| compound | case | method | remark | O 1s binding energy (referenced to the vacuum level of the adsorbate-free surface, calibrated to one measured line) [eV] | O 1s BE shift from the substrate signal [eV] | initial-state contribution to the O 1s core-level shift relative to the substrate peak [eV] | final-state contribution to the O 1s core-level shift relative to the substrate peak [eV] |
|---|---|---|---|---|---|---|---|
| silanol-terminated SiO$_{2}$ (α-cristobalite, (101) face) with 4.9 single ≡Si–OH sites per nm² | surface O atom (bonded to Si, and to Ta of the adsorbate; 0.3 Å below the adsorbate-free surface's top heavy atom) beside the adsorbed product of the step O-TaCl4* + BEt3 → O-TaEtCl3* + BEt2Cl (earlier: TaCl5 binds at O-H and loses Cl as HCl), surface coverage 0.61 nm⁻² | r2SCAN ΔSCF on r2SCAN+rVV10 geometries | its lab check passed, but had no case like this; the product may have lower forms | 537.69 | -0.28 | 0.69 | -0.97 |